Computed values

We ran HISS on F$_4$Rb$_2$Ta (I4/mmm, tetragonal) (using the Rb$_2$VF$_4$ cell parameters) and found that its electronic DOS in a window of about ±0.4 eV centered on the Fermi energy is 0.239 states/eV per atom.